Computed values

Q: What does mBJ give for Sr2HfSnO6 (I4/m)?
A: The computed bandgap is 5.5 eV.

Q: What does HSE03 give for B2NP (R3m) (-1% biaxial strain in the (0001) plane)?
A: The computed bandgap is 0.5 eV.

Q: What does PBE+D3(BJ) give for ReAsF (P-6m2)?
A: The computed bandgap is 0.0 eV.

Task: estimate the HSE06 result for ordered In0.375Ga0.625N (P3m1).
Answer: computed bandgap 1.3 eV